Calculated properties

the reaction Mo((CH3)3CN)2Cl2* → Mo((CH3)3CN)2Cl* + Cl* on Mo(110) precovered with 14.3 Zn per nm² (supercell area of 1.75 nm²) was studied in harmonic transition-state theory on rev-vdW-DF2 (remark: this method missed its lab check on clean surfaces' barriers; an adsorbed state may be short-lived; may be too fast, as any rise to the separated fragments isn't counted), where its log10 of the forward rate constant in s⁻¹ (200 °C) equals 12.3, its log10 of the forward rate constant in s⁻¹ (300 °C) equals 12.3 and its log10 of the forward rate constant in s⁻¹ (400 °C) equals 12.3.
Ru(chd)(CO)* → Ru(CO)* + chd* on Ru(0001) (chd: 1,3-cyclohexadiene) was studied in harmonic transition-state theory on rev-vdW-DF2 (remark: this method missed its lab check on barriers; an adsorbate's ring lies on the surface, and has nearly left its metal; close to its periodic image, so may depend on the cell's size; DFT didn't follow the whole path), where its log10 of the forward rate constant in s⁻¹ (200 °C) equals 4.7, its log10 of the forward rate constant in s⁻¹ (300 °C) equals 6.2 and its log10 of the forward rate constant in s⁻¹ (400 °C) equals 7.2.
Within harmonic transition-state theory on optB88-vdW//rev-vdW-DF2, the reaction Ir(CH2CHCHCH2)(Cp)* + O* → Ir(Cp)* + CH2CHCHCH2O* on Ir(211) precovered with 7.7 O per nm² (supercell area of 1.82 nm²) (remark: the same calculation in rev-vdW-DF2 missed its lab check on clean surfaces' barriers; the barrier may be too high, as the path starts above the reactants' lowest state; the barrier may be too low, as DFT didn't follow the whole path; DFT didn't follow the whole path; may be too fast, as any rise to the separated fragments isn't counted) is found to have a log10 of the forward rate constant in s⁻¹ (200 °C, per site at unit coverages) of -4.6, a log10 of the forward rate constant in s⁻¹ (300 °C, per site at unit coverages) of -1.3 and a log10 of the forward rate constant in s⁻¹ (400 °C, per site at unit coverages) of 1.0.
the reaction Al(C2H5)(Cp)* → Al(Cp)* + C2H5* on Al-terminated D023-ZrAl3(110) was studied in harmonic transition-state theory on r²SCAN+rVV10//rev-vdW-DF2 (remark: the same calculation in rev-vdW-DF2 missed its lab check on barriers; no saddle, as the path falls straight to the products), where its log10 of the forward rate constant in s⁻¹ (200 °C) equals 12.6, its log10 of the forward rate constant in s⁻¹ (300 °C) equals 12.6, its log10 of the forward rate constant in s⁻¹ (400 °C) equals 12.6 and its log10 of the backward rate constant in s⁻¹ (300 °C, per site at unit coverages) equals 10.6.
Within harmonic transition-state theory on optB88-vdW//rev-vdW-DF2, the surface reaction HCOOH* → COOH* + H* over Rh(111) at a Me-amd coverage of 2.5 per nm² (1.57 nm² cell, Me-amd: N,N'-dimethylacetamidinate) (remark: the same calculation in rev-vdW-DF2 missed its lab check on clean surfaces' barriers; the barrier may be too high, as the path starts above the reactants' lowest state) is found to have a log10 of the forward rate constant in s⁻¹ (200 °C) of 6.8, a log10 of the forward rate constant in s⁻¹ (300 °C) of 7.6, a log10 of the forward rate constant in s⁻¹ (400 °C) of 8.1 and a log10 of the backward rate constant in s⁻¹ (300 °C, per site at unit coverages) of 3.5.
the elementary step CH3C(CH2)NCCH3* → CH3CNC(CH2)CH2* + H* on the Al/Cu-terminated θ-CuAl2(101) surface was studied in harmonic transition-state theory on r²SCAN+rVV10//rev-vdW-DF2 (remark: the same calculation in rev-vdW-DF2 missed its lab check on barriers), where its log10 of the forward rate constant in s⁻¹ (200 °C) equals 4.0, its log10 of the forward rate constant in s⁻¹ (300 °C) equals 5.6, its log10 of the forward rate constant in s⁻¹ (400 °C) equals 6.8 and its log10 of the backward rate constant in s⁻¹ (300 °C, per site at unit coverages) equals 4.4.
the dissociation of adsorbed SiFI2 into adsorbed SiFI and I on the Co/Si-terminated CoSi2(110) surface was studied in harmonic transition-state theory on RPBE//rev-vdW-DF2, where its log10 of the forward rate constant in s⁻¹ (200 °C) equals 12.1, its log10 of the forward rate constant in s⁻¹ (300 °C) equals 12.2, its log10 of the forward rate constant in s⁻¹ (400 °C) equals 12.2 and its log10 of the backward rate constant in s⁻¹ (300 °C, per site at unit coverages) equals 10.3.
cleavage of hydrogen from surface-bound CH3NH, with CH2NH and H both staying adsorbed, on Ni2Al3(10-11) terminated by aluminum was studied in harmonic transition-state theory on rev-vdW-DF2 (remark: this method missed its lab check on barriers; the barrier may be too low, as DFT didn't follow the whole path), where its log10 of the forward rate constant in s⁻¹ (200 °C) equals 0.1, its log10 of the forward rate constant in s⁻¹ (300 °C) equals 2.4, its log10 of the forward rate constant in s⁻¹ (400 °C) equals 4.0 and its log10 of the backward rate constant in s⁻¹ (300 °C, per site at unit coverages) equals 1.9.
the TiSi2(131) surface step SiH2Cl(ad) → SiHCl(ad) + H(ad) (Strukturbericht C54, Si/Ti-terminated, cell edges a < b < c) was studied in harmonic transition-state theory on r²SCAN+rVV10//rev-vdW-DF2 (remark: the same calculation in rev-vdW-DF2 missed its lab check on barriers), where its log10 of the forward rate constant in s⁻¹ (200 °C) equals 9.8, its log10 of the forward rate constant in s⁻¹ (300 °C) equals 10.4, its log10 of the forward rate constant in s⁻¹ (400 °C) equals 10.9 and its log10 of the backward rate constant in s⁻¹ (300 °C, per site at unit coverages) equals 7.7.
the reaction NH3* → NH2* + H* on Al/Ru-terminated RuAl(110) was studied in harmonic transition-state theory on optB88-vdW//rev-vdW-DF2 (remark: the same calculation in rev-vdW-DF2 missed its lab check on barriers), where its log10 of the forward rate constant in s⁻¹ (200 °C) equals 1.4, its log10 of the forward rate constant in s⁻¹ (300 °C) equals 3.2, its log10 of the forward rate constant in s⁻¹ (400 °C) equals 4.5, its log10 of the backward rate constant in s⁻¹ (300 °C, per site at unit coverages) equals 1.7 and its log10 of the reaction probability per collision from the gas (300 °C) equals -3.5.
Within harmonic transition-state theory on r²SCAN+rVV10//rev-vdW-DF2, the reaction cyclo[C(CH)CHCHCHCH]* → CHCHCHCHCCH* on Hf/N-terminated HfN(100) (remark: the same calculation in rev-vdW-DF2 missed its lab check on barriers) is found to have a log10 of the forward rate constant in s⁻¹ (200 °C) of -1.7, a log10 of the forward rate constant in s⁻¹ (300 °C) of 1.0, a log10 of the forward rate constant in s⁻¹ (400 °C) of 2.9 and a log10 of the backward rate constant in s⁻¹ (300 °C) of 6.4.
Within harmonic transition-state theory on r²SCAN+rVV10//rev-vdW-DF2, the reaction cyclo[CH2CH2CH2CH2CH2CH2]* → cyclo[CH2CH2CH2CH2CH2CH]* + H* on Mo/Si-terminated tetragonal MoSi2(110) (remark: the same calculation in rev-vdW-DF2 missed its lab check on barriers) is found to have a log10 of the forward rate constant in s⁻¹ (200 °C) of 1.8, a log10 of the forward rate constant in s⁻¹ (300 °C) of 3.7, a log10 of the forward rate constant in s⁻¹ (400 °C) of 5.0, a log10 of the backward rate constant in s⁻¹ (300 °C, per site at unit coverages) of 7.3 and a log10 of the reaction probability per collision from the gas (300 °C) of -6.0.